| formula | symmetry | case | method | remark | result |
|---|---|---|---|---|---|
| Cu<sub>2</sub>O | Pn-3m | point defect Si<sub>O</sub> | HSE06 hybrid DFT | spin-orbit coupling matters here, and is left out | donor level (0/1+) above E<sub>v</sub> 0.61 eV; donor level (0/1+) below E<sub>c</sub> 1.42 eV; acceptor level (1-/0) above E<sub>v</sub> 0.93 eV; acceptor level (1-/0) below E<sub>c</sub> 1.10 eV; double acceptor level (2-/1-) above E<sub>v</sub> 1.56 eV; double acceptor level (2-/1-) below E<sub>c</sub> 0.48 eV |
| Zr<sub>2</sub>Al<sub>2</sub>O<sub>7</sub> in non-crystalline form | - | reaction Zr-O + H2O → Zr-OH + H-O of one molecule with one Zr-O bond, one bond selected for low E<sub>TS</sub>, r = 2.18 Å, CN(attacked Zr) = 6 O, CN(leaving O) = 3 Zr, θ(Zr–O–Zr) = 104° and 133° relative to the bond | r2SCAN+rVV10 | a learned potential made the glass | calculated zone-centre energy gap of the cell prior to the molecule's arrival 3.92 eV; calculated HOMO–LUMO gap of the reactant-complex cell at Γ 3.98 eV |
| SiOCN glass (H atomic fraction 11%, model stoichiometry Si<sub>40</sub>O<sub>40</sub>N<sub>18</sub>C<sub>10</sub>H<sub>14</sub>) | - | reaction Si-C + NH3 → Si-NH2 + H-C of one molecule with one Si-C bond, at one 1.98 Å bond picked for a low transition state and for a low product, with the attacked Si bonded to 2 O, 1 N and 1 C, and the leaving C to 2 H and 2 Si at angles of 97°, 109° and 140° to the bond, before the molecule comes | r2SCAN+rVV10 | the glass is a bond-switching model | partial charge of the attacked silicon from Bader analysis 3.04 e; partial charge (Bader) on the leaving C -1.33 e |
| the gas-phase dissociative electron attachment e⁻ + AsO2I → AsOI⁻ + O | - | - | ωB97M-V//ωB97X-D3(BJ) | not checked against measurements | thermodynamic threshold (T = 0 K) 0.86 eV |
| the gas-phase reaction CH2CHCHCCCH2 → CH2CHCCCCH + H2 | - | - | transition-state theory on r2SCAN-D4//PBE0-D3(BJ) with Lindemann falloff | the same calculation in ωB97M-V missed its lab check on main-group rates | log10 k (s⁻¹) at 300 °C in 100 Pa N<sub>2</sub> -16.9 |
| (101) surface of α-cristobalite SiO<sub>2</sub> with a single-silanol density of 4.9 nm⁻² | - | Zr atom (in C6H20HfN3O3Zr; bonded to 3 O, and to 2 O of the surface) of the adsorbed product of the step Zr-O-H* + Hf(NMe2)4 → Zr-O-Hf(NMe2)3* + HNMe2 (earlier: ZrCl4 binds at O-H and loses Cl as HCl, then H2O replaces the grafted group's Cl with OH, releasing HCl (three times)), at a coverage of 0.61/nm² | PBEsol ΔSCF on r2SCAN+rVV10 geometries | its lab check passed, but had no case like this; its calibration, in a metal, may not carry over; the product may have lower forms; less sure, as electrons probably drifted into a level that the hole pulls down; less sure for a transition metal in a compound | Zr 3d5/2 core ionization energy (relative to the vacuum level of the surface with no adsorbate, calibrated using one experimental peak) 187.39 eV |
| gaseous Ni(OH)(acac)⁺ | - | doublet, cation of: (acetylacetonato)(hydroxo)nickel | B2GP-PLYP-D3(BJ)//ωB97X-D3(BJ) | a ground state's spin is unsure | ΔE<sub>elec</sub> (quartet − doublet) 0.03 eV |
| decomposition of chemisorbed or physisorbed AlH(CH<sub>3</sub>)<sub>2</sub>Cl to surface-bound AlH(CH<sub>3</sub>)<sub>2</sub> and Cl on Al/Ni-terminated NiAl(110) | - | - | rev-vdW-DF2 | - | Al-Cl bond length in the transition state (breaking bond) 2.44 Å; absolute value of the transition-state imaginary frequency, frozen slab 76 cm-1; net Bader charge of the adsorbate at the transition state -0.82 e; zero-point vibrational energy correction to the forward reaction barrier -0.01 eV |
| isolated neutral As–Sr atom pair | - | head-on impact, CM-frame energies, lowest electronic state obtained | scalar-relativistic ωB97M-V | not checked against measurements | minimum approach distance at an energy of 1 eV 2.149 Å; minimum approach distance at an energy of 3 eV 1.979 Å; minimum approach distance at an energy of 10 eV 1.709 Å; minimum approach distance at an energy of 30 eV 1.423 Å; minimum approach distance at an energy of 100 eV 1.119 Å; minimum approach distance at an energy of 300 eV 0.850 Å |
| gaseous PH2(tBu) | - | name: (tert-butyl)phosphine | CCSD(T)//ωB97X-D3(BJ) | - | first vertical ionization energy 9.30 eV |
| amorphous multicomponent oxide with In, Ga and Zn cations in a mole ratio of 1:2:1 | - | O atom (bonded to 2 In and 1 Ga; 2.96 Å from the defect) at an O vacancy (charge 0; the missing O was bonded to 1 In and 2 Ga; nearest metals In at 1.6 Å, Ga at 1.7 Å, Ga at 2.1 Å, Ga at 3.5 Å and Ga at 3.7 Å) | HSE06 on r2SCAN geometries | such values missed their lab check; a learned potential made the glass | ¹⁷O quadrupole coupling constant (C_Q) 5.34 MHz |
| H-covered Si(111) with one adatom bound to each topmost Si | - | etch step (*Si)SiH(OH)2 + HF(g) → *SiH + SiHF(OH)2(g) (HF breaking the last Si-Si back bond), simulation box with 1.15 nm² in-plane area | r2SCAN+rVV10 | - | zero-point energy term ΔZPE in the reaction barrier from the adsorbed state -0.12 eV; zero-point energy correction to the TS energy with respect to the isolated reactants -0.03 eV; zero-point vibrational energy (ZPVE) correction to the pre-reaction adsorption energy 0.1 eV; zero-point vibrational energy (ZPVE) correction to the reaction energy, with reactants and products at infinite separation 0.01 eV |
| amorphous multicomponent oxide with In, Ga and Zn cations in a mole ratio of 4:2:3 | - | O atom (bonded to 2 In and 2 Ga; 2.85 Å from the defect) at interstitial H (charge -1; as H on metal; nearest metals Zn at 1.6 Å, Zn at 2.0 Å, Ga at 2.5 Å, In at 3.2 Å and In at 3.2 Å) | HSE06 on r2SCAN geometries | such values missed their lab check; a learned potential made the glass; usually not the lowest form at this charge | ¹⁷O quadrupole coupling constant (C_Q) 3.34 MHz |
| non-polar orthorhombic (Pbcn) HfO2 with Sc on 12.5% of the cation sites and compensating vacancies on 3.12% of the O sites | - | stress-free, one quasi-random Hf28Sc4O62 cell | HSE06 on r2SCAN+rVV10 geometries | not checked against measurements | calculated E<sub>gap</sub> (counting any defect levels) 5.48 eV |
| polar orthorhombic (Pca21) HfO2 with Sc on 3.12% of the cation sites and H on 1.56% of the anion sites | - | stress-free, one quasi-random Hf31ScO63H cell, single domain, axis 1 the long one and 3 along the polarization as counted from fluorite | r2SCAN meta-GGA | not checked against measurements | elastic stiffness coefficient c11 (Voigt notation) 386 GPa; elastic stiffness coefficient c22 (Voigt notation) 411 GPa; elastic stiffness coefficient c33 (Voigt notation) 407 GPa; elastic stiffness coefficient c23 (Voigt notation) 132 GPa; elastic stiffness coefficient c13 (Voigt notation) 111 GPa; elastic stiffness coefficient c12 (Voigt notation) 146 GPa |
| BF<sub>3</sub> on Si<sub>0.5</sub>Ge<sub>0.5</sub>(100)-(2×1):Cl, one Cl on every dimer atom | - | undissociated, 0.82 molecules/nm² | r2SCAN+rVV10 | one random arrangement of the alloy | net atoms-in-molecules (Bader) charge on the adsorbate -0.03 e; vacuum level shift upon adsorption 0.07 eV |
| free-standing (100) slab of tetragonal (P42/nmc) ZrO<sub>2</sub> with 12 cation layers | - | Miller indices referred to a 3.6 × 3.6 × 5.2 Å cell, clean surface | one-shot HSE06 on r2SCAN+rVV10 orbitals and geometries | not checked against measurements; the k-mesh can miss a band edge | average ionization potential of the two surfaces 6.67 eV; mean of the top- and bottom-surface EAs 1.52 eV; calculated E<sub>gap</sub> (counting any surface states) 5.15 eV |
| wet-etch step in which aqueous H<sub>2</sub>O<sub>2</sub> breaks the Ga-O bond of the Ga<sub>2</sub>O<sub>3</sub> cluster model Ga(OH)F(H<sub>2</sub>O)-OGa(OH)<sub>2</sub>(H<sub>2</sub>O) while keeping its own O-O bond | - | 3 additional explicit H₂O, etchant at 1 mol L⁻¹, path starting with binding of the new group at the metal center | r2SCAN-D4/SMD//B3LYP-D4 | this method missed its lab check; includes the metal's uptake of water; the metal may hold too few waters; forms with a further bridge, which can be much lower, were left out | complexation free energy at 25 °C (reactant complex minus separated reactants) -20.8 kJ/mol; first transition-state free energy referenced to the reactants at infinite separation (gallium–oxygen bond formation, 25 °C) 1.0 kJ/mol; free energy at 25 °C of the intermediate with the bond unbroken and a new non-aqua ligand on the metal centre, relative to the isolated reactants -13.0 kJ/mol; ΔG<sub>TS2</sub> relative to the free reactants (Ga-O breaking, T = 25 °C) 22.5 kJ/mol; G(product complex) − G(separated reactants) at 25 °C -4.1 kJ/mol |
| the fcc Rh(111) / fcc Ir(111) junction | - | the lowest in energy of 3 small samples, listed from the bottom up, strained by up to 0.6%, close-packed rows parallel, with about 50% of the atoms exchanged at random between the two interfacial planes | PBEsol + Landauer transport | the same calculation in r2SCAN missed its lab check on sharp joins of pure metals; the mixing is imposed, and needn't be stable | area-specific resistance 0.0683 fΩ m²; average reflection probability R for electrons incident from the lower Rh side 17.4 %; mean reflection coefficient for electrons arriving from the top Ir layer 7.05 %; Landauer conductance per unit cross-sectional area 1.792 ×10¹⁵ S/m² |
| AlN | P6<sub>3</sub>mc | gallium on an aluminum site at an I2-type (0001) stacking fault, defect charge of 0 | HSE06 on r2SCAN geometries | not checked against measurements | segregation energy at the site closest to the fault plane (negative = bound) -0.077 eV |
| amorphous multicomponent oxide with In, Ga and Zn cations in a mole ratio of 2:1:1 | - | O atom (bonded to 2 In and 1 Ga; to 2 In, 1 Ga and 1 Zn without the defect; 2.41 Å from the defect) at an O vacancy (charge +2; the missing O was bonded to 1 In, 2 Ga and 1 Zn; nearest metals Ga at 2.1 Å, Ga at 2.2 Å, In at 2.7 Å, Ga at 3.0 Å and Zn at 3.1 Å) | LAK on r2SCAN geometries | such values missed their lab check; a learned potential made the glass; includes a lasting rearrangement of the glass | ¹⁷O quadrupole coupling constant (C_Q) 4.83 MHz |
| gas-phase reaction SiPh(OMe)3 + H2O → Si(OH)(OMe)3 + C6H6 | - | - | transition-state theory on ωB97M(2)//PBE0-D3(BJ) | not checked against measurements; the barrier from the reactants' complex may be much higher | log10(k<sub>obs</sub>/s⁻¹) under pseudo-first-order conditions, 100 Pa co-reactant, 200 °C -16.0; log10(k<sub>obs</sub>/s⁻¹) under pseudo-first-order conditions, 100 Pa co-reactant, 300 °C -12.9; log10(k<sub>obs</sub>/s⁻¹) under pseudo-first-order conditions, 100 Pa co-reactant, 400 °C -10.7 |
| SiO<sub>2</sub> (amorphous, Si:OH = 6:1, model formula Si<sub>36</sub>O<sub>75</sub>H<sub>6</sub>) | - | reaction Si-O + HCl → Si-Cl + H-O of one molecule with one Si-O bond, at the bond with the lowest TS energy found | rev-vdW-DF2 on r2SCAN+rVV10 geometries | barely checked against measurements; the glass is a bond-switching model; probably about 0.2 eV too low, to judge by coupled cluster on molecules; a higher saddle may lie on the way | barrier height from the molecule's lowest-energy configuration adjacent to the bond 1.05 eV |
| zircon-type HfSiO<sub>4</sub> | - | point defect V<sub>Si</sub>, spin state with total moment 1 μB for defect charge -1 and 2 μB for defect charge -2, metastable form of the defect at charge -1 | r2SCAN meta-GGA | may be a broken-symmetry spin state; one charge is never the lowest (negative U); the spin is unsure; such values missed their lab check | structural relaxation energy of the q = -1 state from the atomic positions of the q = -2 state 0.94 eV; mean number of phonons emitted (Huang–Rhys factor) on relaxing in charge state -1 from the charge -2 geometry 30; effective mode energy in charge state -1, one-dimensional -1/-2 configuration coordinate 24 meV; structural relaxation energy of the q = -2 state from the atomic positions of the q = -1 state 0.96 eV; mean number of phonons emitted (Huang–Rhys factor) on relaxing in charge state -2 from the charge -1 geometry 29; effective mode energy in charge state -2, one-dimensional -1/-2 configuration coordinate 25 meV |